DFT results

Ga9Ni2Sc3 (space group Immm) by r²SCAN => number of 4p electrons per gallium atom in filled states 2.3, DOS-weighted average of E − E_F over occupied Ga 4p states -3.92 eV
Ga3Cu2Hf2 (space group C2/m) by r²SCAN => number of 5d electrons per hafnium atom in filled states 3.1, DOS-weighted average of E − E_F over occupied Hf 5d states -2.38 eV, number of 3d electrons per copper atom in filled states 9.6, DOS-weighted average of E − E_F over occupied Cu 3d states -3.85 eV, number of 4s electrons per gallium atom in filled states 1.0, DOS-weighted average of E − E_F over occupied Ga 4s states -7.40 eV
C8H16CoO12 (space group P-1) by r2SCAN+U+rVV10 => number of 3d electrons per cobalt atom in filled states 7.2, barycentre of the filled part of the Co 3d band referenced to the valence band edge E_v -2.87 eV, number of 1s electrons per hydrogen atom in filled states 0.4, barycentre of the filled part of the H 1s band referenced to the valence band edge E_v -8.09 eV, number of 2p electrons per carbon atom in filled states 2.3, barycentre of the filled part of the C 2p band referenced to the valence band edge E_v -5.68 eV
Sr5Pb3F (space group I4/mcm) by r²SCAN => number of 6s electrons per lead atom in filled states 1.8, DOS-weighted average of E − E_F over occupied Pb 6s states -7.98 eV, number of 6p electrons per lead atom in filled states 4.0, DOS-weighted average of E − E_F over occupied Pb 6p states -1.08 eV, number of 2p electrons per fluorine atom in filled states 5.8, DOS-weighted average of E − E_F over occupied F 2p states -7.07 eV
BaAg2Cs2I6 (space group C2/m) by r2SCAN+rVV10 => number of 5p electrons per cesium atom in filled states 6.0, barycentre of the filled part of the Cs 5p band referenced to the valence band edge E_v -7.73 eV, number of 4d electrons per silver atom in filled states 9.9, barycentre of the filled part of the Ag 4d band referenced to the valence band edge E_v -2.88 eV, number of 5p electrons per barium atom in filled states 6.0, barycentre of the filled part of the Ba 5p band referenced to the valence band edge E_v -12.57 eV
IrKCs2Cl6 (space group Fm-3m) by r2SCAN+rVV10 => number of 5p electrons per cesium atom in filled states 6.0, barycentre of the filled part of the Cs 5p band referenced to the valence band edge E_v -7.36 eV, number of 3p electrons per potassium atom in filled states 6.0, barycentre of the filled part of the K 3p band referenced to the valence band edge E_v -12.88 eV, number of 5d electrons per iridium atom in filled states 7.4, barycentre of the filled part of the Ir 5d band referenced to the valence band edge E_v -2.10 eV
Cu3Pt12Ni (space group P4/mmm) by r²SCAN => number of 3d electrons per nickel atom in filled states 8.7, DOS-weighted average of E − E_F over occupied Ni 3d states -2.05 eV, number of 5d electrons per platinum atom in filled states 9.0, DOS-weighted average of E − E_F over occupied Pt 5d states -3.49 eV, number of 3d electrons per copper atom in filled states 9.7, DOS-weighted average of E − E_F over occupied Cu 3d states -2.31 eV
strontium molybdate(VI) (space group P21/c) by r²SCAN => number of 4d electrons per molybdenum atom in filled states 3.4, barycentre of the filled part of the Mo 4d band referenced to the valence band edge E_v -3.35 eV, number of 2p electrons per oxygen atom in filled states 4.8, barycentre of the filled part of the O 2p band referenced to the valence band edge E_v -1.61 eV
Ba2Ag4AuZn3 (space group P-4m2) by r²SCAN => number of 5p electrons per barium atom in filled states 6.0, DOS-weighted average of E − E_F over occupied Ba 5p states -13.92 eV, number of 4d electrons per silver atom in filled states 9.9, DOS-weighted average of E − E_F over occupied Ag 4d states -5.04 eV, number of 5d electrons per gold atom in filled states 9.8, DOS-weighted average of E − E_F over occupied Au 5d states -4.37 eV
Co2Nb2TaZr (space group Fmm2) by r²SCAN => number of 3d electrons per cobalt atom in filled states 7.9, DOS-weighted average of E − E_F over occupied Co 3d states -2.05 eV
lanthanum diselenide (space group P4/nmm) by r2SCAN+rVV10 => number of 5d electrons per lanthanum atom in filled states 1.8, number of 4f electrons per lanthanum atom in filled states 0.2, DOS-weighted average of E − E_F over occupied La 4f states -2.14 eV, number of 4p electrons per selenium atom in filled states 4.4, DOS-weighted average of E − E_F over occupied Se 4p states -2.96 eV
GaIrNb (space group P-62m) by r²SCAN => number of 4d electrons per niobium atom in filled states 4.2, DOS-weighted average of E − E_F over occupied Nb 4d states -2.99 eV, number of 5d electrons per iridium atom in filled states 7.9, DOS-weighted average of E − E_F over occupied Ir 5d states -3.69 eV, number of 4s electrons per gallium atom in filled states 1.1, DOS-weighted average of E − E_F over occupied Ga 4s states -7.81 eV
elpasolite-type N2H8NaGaF6 by r²SCAN => number of 1s electrons per hydrogen atom in filled states 0.4, barycentre of the filled part of the H 1s band referenced to the valence band edge E_v -5.56 eV, number of 2p electrons per fluorine atom in filled states 5.7, barycentre of the filled part of the F 2p band referenced to the valence band edge E_v -0.95 eV
LuLiCl4 (space group P2/c) by r2SCAN+rVV10 => number of 5d electrons per lutetium atom in filled states 1.7, number of 4f electrons per lutetium atom in filled states 14, barycentre of the filled part of the Lu 4f band referenced to the valence band edge E_v -2.83 eV, number of 3p electrons per chlorine atom in filled states 5.5, barycentre of the filled part of the Cl 3p band referenced to the valence band edge E_v -1.51 eV
SnInIr (space group F-43m) by r²SCAN => number of 5s electrons per tin atom in filled states 1.3, DOS-weighted average of E − E_F over occupied Sn 5s states -7.92 eV, number of 5p electrons per tin atom in filled states 2.5, DOS-weighted average of E − E_F over occupied Sn 5p states -3.77 eV
BiInCoLa2 (space group P4/mmm) by r2SCAN+rVV10 => number of 6p electrons per bismuth atom in filled states 3.6, DOS-weighted average of E − E_F over occupied Bi 6p states -2.20 eV
LaSbTe (space group Pnma) by r2SCAN+rVV10 => number of 5d electrons per lanthanum atom in filled states 2.0, number of 4f electrons per lanthanum atom in filled states 0.2, DOS-weighted average of E − E_F over occupied La 4f states -1.42 eV, number of 5s electrons per antimony atom in filled states 1.7, DOS-weighted average of E − E_F over occupied Sb 5s states -9.04 eV, number of 5p electrons per antimony atom in filled states 3.3
Cu13P2 (space group P-1) by r²SCAN => number of 3d electrons per copper atom in filled states 9.7, DOS-weighted average of E − E_F over occupied Cu 3d states -3.32 eV, number of 3p electrons per phosphorus atom in filled states 4.2, DOS-weighted average of E − E_F over occupied P 3p states -5.29 eV
Pt4Pd5Nb2Hf (space group I4/mmm) by r²SCAN => number of 5d electrons per platinum atom in filled states 8.9, DOS-weighted average of E − E_F over occupied Pt 5d states -3.77 eV
TmCuIn (space group P-62m) by r²SCAN => number of 5p electrons per indium atom in filled states 2.5, DOS-weighted average of E − E_F over occupied In 5p states -2.64 eV
Li2Fr3F5 (space group Fmm2) by r²SCAN => number of 2p electrons per fluorine atom in filled states 5.8, barycentre of the filled part of the F 2p band referenced to the valence band edge E_v -0.98 eV
AuBa6As2N (space group P21/c) by r2SCAN+rVV10 => number of 4p electrons per arsenic atom in filled states 4.8, DOS-weighted average of E − E_F over occupied As 4p states -2.04 eV, number of 2p electrons per nitrogen atom in filled states 4.7, DOS-weighted average of E − E_F over occupied N 2p states -2.01 eV
BiCO3 (space group R-3m) by r2SCAN+rVV10 => number of 6s electrons per bismuth atom in filled states 1.9, barycentre of the filled part of the Bi 6s band referenced to the valence band edge E_v -9.61 eV, number of 6p electrons per bismuth atom in filled states 1.8, barycentre of the filled part of the Bi 6p band referenced to the valence band edge E_v -2.81 eV, number of 2p electrons per carbon atom in filled states 1.4, barycentre of the filled part of the C 2p band referenced to the valence band edge E_v -7.10 eV
Nb5Ge2Sb (space group I4/mcm) by r²SCAN => number of 4d electrons per niobium atom in filled states 4.4, DOS-weighted average of E − E_F over occupied Nb 4d states -2.63 eV, number of 4s electrons per germanium atom in filled states 1.2, DOS-weighted average of E − E_F over occupied Ge 4s states -10.00 eV, number of 4p electrons per germanium atom in filled states 2.8, DOS-weighted average of E − E_F over occupied Ge 4p states -4.10 eV